Calculated properties

RPBE//rev-vdW-DF2 run on the reaction Ir(CH2CHCH2)3* → Ir(CH2CHCH2)2(CH2CCH2)* + H* on Ir(211) precovered with 5.5 H per nm², 1.82 nm² cell finished: activation energy (Ea) relative to the adsorbed reactant state = 0.84 eV, transition-state energy relative to that on the clean surface, both referenced to the gas phase = 1.57 eV
RPBE//rev-vdW-DF2 run on reaction MoCp2Cl2* → Mo(cyclo[CCHCHCHCH])CpCl2* + H* on Mo(110) precovered with 11.4 Si per nm², lateral cell area: 1.75 nm² (remark: the surface itself rearranges; the reactant is unbound in this method, so this means little) finished: activation energy (Ea) relative to the adsorbed reactant state = 1.13 eV
rev-vdW-DF2 run on the reaction AlH(CH3)2* → Al(CH3)2* + H* on Al/Ni-terminated NiAl(110) precovered with 3.0 Me-amd per nm², 1.64 nm² cell, Me-amd: N,N'-dimethylacetamidinate (remark: this method missed its lab check on clean surfaces' barriers) finished: activation energy (Ea) relative to the adsorbed reactant state = 0.01 eV, reverse activation barrier from the separately adsorbed products = 0.63 eV, ETS relative to the gas-phase reactant = -0.94 eV
r²SCAN+rVV10//rev-vdW-DF2 run on the reaction Al(dmap)(CH3)2* → Al(CH3)2* + dmap* on Al-terminated Ni2Al3(10-11), dmap: 1-dimethylamino-2-propoxide (remark: the same calculation in rev-vdW-DF2 missed its lab check; the barrier may be too low, as DFT didn't follow the whole path; DFT didn't follow the whole path) finished: activation energy (Ea) relative to the adsorbed reactant state = 0.46 eV, ETS relative to the gas-phase reactant = -1.18 eV
optB88-vdW//rev-vdW-DF2 run on the reaction Al(N(CH3)2)2I* → Al(N(CH3)2)I* + N(CH3)2* on Al/Cu-terminated η2-CuAl(001) (axes b < c < a) (remark: the same calculation in rev-vdW-DF2 missed its lab check; the barrier may be too low, as DFT didn't follow the whole path) finished: activation energy (Ea) relative to the adsorbed reactant state = 1.14 eV, ETS relative to the gas-phase reactant = -2.30 eV
r²SCAN+rVV10//rev-vdW-DF2 run on Cl transfer to the surface (CoCl₂* → CoCl* + Cl*) on the Si-terminated CoSi₂(111) slab with a preadsorbed H layer of 10.8 atoms nm⁻², lateral cell area: 1.12 nm² (remark: the same calculation in rev-vdW-DF2 missed its lab check on clean surfaces' barriers) finished: activation energy (Ea) relative to the adsorbed reactant state = 1.00 eV, reverse activation barrier from the separately adsorbed products = 1.34 eV, ETS relative to the gas-phase reactant = -1.98 eV, transition-state energy relative to that on the clean surface, both referenced to the gas phase = 0.70 eV
r²SCAN+rVV10//rev-vdW-DF2 run on decomposition of WCl₆* to WCl₅* + Cl* over silicon-terminated tetragonal WSi₂(112) with preadsorbed iodine (4.8 atoms/nm²), lateral cell area: 1.24 nm² (remark: the same calculation in rev-vdW-DF2 missed its lab check on clean surfaces' barriers; the layer rearranges into a higher form than its reference, and a lower one may exist; the saddle has no imaginary mode on a rigid slab) finished: activation energy (Ea) relative to the adsorbed reactant state = 0.23 eV
RPBE//rev-vdW-DF2 run on H transfer from adsorbed CH₃CH₂OH to the surface, leaving adsorbed CH₃CHOH, on Ru(0001) already bearing 1.9 MeCp ligands per square nanometer, lateral cell area: 1.59 nm² (remark: the reactant is unbound in this method, so this means little) finished: activation energy (Ea) relative to the adsorbed reactant state = 0.98 eV
rev-vdW-DF2 run on reaction NiCp2* → Ni(Cp)* + (Cp)* on Ni/Si-terminated NiSi(111) precovered with 2.6 H per nm², lateral cell area: 1.54 nm² (remark: this method missed its lab check on clean surfaces' barriers; DFT didn't follow the whole path) finished: activation energy (Ea) relative to the adsorbed reactant state = 1.55 eV
RPBE//rev-vdW-DF2 run on decomposition of surface-bound SiH₂Cl₂ to surface-bound SiHCl₂ and H on Si-terminated PtSi(011) (b < a < c) bearing an Cl precoverage of 6.3 per nm², lateral cell area: 1.58 nm² (remark: the surface itself rearranges; the reactant is unbound in this method, so this means little) finished: activation energy (Ea) relative to the adsorbed reactant state = 1.79 eV
rev-vdW-DF2 run on reaction Ru(chd)* → Ru(cyclo[CH2CHCHCHCHCH])* + H* on Al/Ru-terminated RuAl(110), chd: 1,3-cyclohexadiene (remark: this method missed its lab check; the barrier may be too low, as DFT didn't follow the whole path) finished: activation energy (Ea) relative to the adsorbed reactant state = 0.41 eV
rev-vdW-DF2 run on Si₂Cl₆* → 2 SiCl₃* step on MoSi₂(112) (tetragonal, Si-terminated) at an Br precoverage of 4.8 atoms per nm², lateral cell area: 1.24 nm² (remark: this method missed its lab check on clean surfaces' barriers; the surface itself rearranges; the layer rearranges into a higher form than its reference, and a lower one may exist; the barrier may be too low, as DFT didn't follow the whole path; DFT didn't follow the whole path) finished: activation energy (Ea) relative to the adsorbed reactant state = 2.22 eV, ETS relative to the gas-phase reactant = 1.84 eV
RPBE//rev-vdW-DF2 run on reaction Cu(CH3C(O)CHC(CH2)O)(P(CH3)3)* → Cu(P(CH3)3)* + CH3C(O)CHC(CH2)O* on Al/Cu-terminated θ-CuAl2(101) (remark: the saddle has no imaginary mode on a rigid slab; DFT didn't follow the whole path; an earlier saddle may be higher) finished: activation energy (Ea) relative to the adsorbed reactant state = 0.02 eV
optB88-vdW//rev-vdW-DF2 run on decomposition of surface-bound O₃ to surface-bound O₂ and O on Rh(111) with 9.9 coadsorbed CO per nm², lateral cell area: 1.01 nm² (remark: the same calculation in rev-vdW-DF2 missed its lab check on clean surfaces' barriers; it may split as it lands) finished: activation energy (Ea) relative to the adsorbed reactant state = 0.00 eV
rev-vdW-DF2 run on the reaction CH3C(CH)(CH2)NH2* → CH3C(C)(CH2)NH2* + H* on Pt(111) (remark: this method missed its lab check) finished: activation energy (Ea) relative to the adsorbed reactant state = 0.72 eV
rev-vdW-DF2 run on SiH₃F(ads) → SiH₂F(ads) + H(ads) on clean Si-terminated ZrSi₂(021), axes c < a < b (remark: this method missed its lab check; the barrier may be too low, as DFT didn't follow the whole path) finished: activation energy (Ea) relative to the adsorbed reactant state = 0.25 eV, ETS relative to the gas-phase reactant = -0.23 eV
r²SCAN+rVV10//rev-vdW-DF2 run on CHCHCCH(a) → C₂H₂(a) + CHC(a), HfN(100), Hf/N termination (remark: the same calculation in rev-vdW-DF2 missed its lab check) finished: activation energy (Ea) relative to the adsorbed reactant state = 1.35 eV
r²SCAN+rVV10//rev-vdW-DF2 run on the reaction MoOCl4* → MoOCl3* + Cl* on Si-terminated Mo3Si(110) precovered with 14.8 H per nm², 1.35 nm² cell (remark: the same calculation in rev-vdW-DF2 missed its lab check on clean surfaces' barriers; the layer rearranges into a higher form than its reference, and a lower one may exist; it may split as it lands; the saddle has no imaginary mode on a rigid slab) finished: activation energy (Ea) relative to the adsorbed reactant state = 0.14 eV
optB88-vdW//rev-vdW-DF2 run on reaction O2* → 2 O* on Si-terminated HfSi(210) (axes b < c < a) (remark: the same calculation in rev-vdW-DF2 missed its lab check; it probably has a faster way to split; the saddle is mainly another motion than the bond's breaking) finished: activation energy (Ea) relative to the adsorbed reactant state = 0.06 eV, ETS relative to the gas-phase reactant = -2.91 eV
r²SCAN+rVV10//rev-vdW-DF2 run on reaction Al(CH3)2Cl* → Al(CH3)2* + Cl* on Al-terminated γ-TiAl(110) precovered with 17.5 Al per nm², lateral cell area: 1.37 nm² (remark: the same calculation in rev-vdW-DF2 missed its lab check on clean surfaces' barriers; an adsorbed state may be short-lived; the slab's lower magnetic state isn't used) finished: activation energy (Ea) relative to the adsorbed reactant state = 0.37 eV
r²SCAN+rVV10//rev-vdW-DF2 run on the reaction TiI4* → TiI3* + I* on Al-terminated Al3Ti(110) precovered with 3.6 CH3CH(CH2)CH3 per nm², 1.4 nm² cell (remark: the same calculation in rev-vdW-DF2 missed its lab check on clean surfaces' barriers; it may split as it lands) finished: activation energy (Ea) relative to the adsorbed reactant state = 0.69 eV